First-principles data

α-cristobalite SiO2 by r2SCAN meta-GGA -> harmonic mean of the directional hole effective masses 1.942 m0
PdSe2 (space group Pa-3) by r2SCAN meta-GGA -> isotropic shear modulus μ (Hill approximation) 15.81 GPa, Young's modulus (Voigt–Reuss–Hill average) 44.85 GPa, C11 100.5 GPa, C12 87.45 GPa, C44 28.21 GPa, Poisson's ratio (Hill) 0.419
hexagonal Mo2Ga2C (molybdenum gallium carbide) (space group P63/mmc, hexagonal), +1.6% axial strain along [0001] at fixed cross-section by optPBE-vdW -> density of states N(E) averaged over approximately EF ± 0.2 eV 0.439 states/eV per atom, energy difference ΔE with respect to the unstrained lattice 3.713 meV/atom, uniaxial stress (+ tensile, − compressive) 4.891 GPa
rhombohedral NaRuBiSbO6 (space group R3, rhombohedral), biaxially strained by +2.4% in the (0001) plane by HSE06 hybrid DFT -> total magnetic moment per atom 0.10 μ_B/atom
Cu5SnSi (space group P4/mmm), -2% uniaxial strain along [110] by r2SCAN meta-GGA -> average strain perpendicular to the loading direction 0.764 %
trigonal Sn3Ge2Si7 (space group P3m1, trigonal), biaxially strained by +1% in the (11-20) plane by MACE-MPA-0 (machine-learned potential) -> volume per atom 24.7 Å³/atom
orthorhombic FeCo4Pd2Pt3 intermetallic (space group Pmm2, orthorhombic), under an applied pressure of 10 GPa by GGA-PBEsol -> calculated energy gap 0.00 eV
tetragonal ordered Hf0.5Ti0.5PdGe2 (space group P4mm, tetragonal) by r2SCAN meta-GGA -> incompressibility 130 GPa
Ge2Bi2Te5 (space group P1), P1 order with 61% unlike pairs by DFT-LDA (remark: doubtful: it includes the strain energy of another functional's geometry) -> energy relative to the ordered Cm structure -2.502 meV/atom
monoclinic C10H10Br2N2Pd (space group C2/m, monoclinic), ε_biax = -3% in the (100) plane, all other strains zero by r²SCAN+rVV10 -> energy difference ΔE with respect to the unstrained lattice 2.976 meV/atom, average in-plane stress (σxx + σyy)/2 (tensile > 0) -1.518 GPa
triclinic C4H6O2Se2 (space group P-1, triclinic) by HSE06+D3 (remark: doubtful) -> effective mass of electrons 4.62 m0
trigonal HfPtS3Te (space group P3m1, trigonal) by RPA@r²SCAN -> formation energy -1.07 eV/atom
rhombohedral Ta2RuCo3 intermetallic (space group R-3m, rhombohedral) by r2SCAN meta-GGA -> density of states N(E) averaged over approximately EF ± 0.2 eV 1.422 states/eV per atom
monoclinic Mn2NbVO8 (manganese niobium vanadium oxide) (space group P2/m, monoclinic) by GGA-PBEsol -> total magnetic moment per atom 0.55 μ_B/atom
AgSc3As2Te2 (space group P-4m2) by GGA-PBEsol -> harmonic mean of the directional hole effective masses 1.168 m0
orthorhombic Cu2ZnSnS4 (copper zinc tin sulfide) (space group Fmm2, orthorhombic) by GW (G₀W₀@HSE06) -> calculated smallest valence-to-conduction band gap at the same k-point 1.024 eV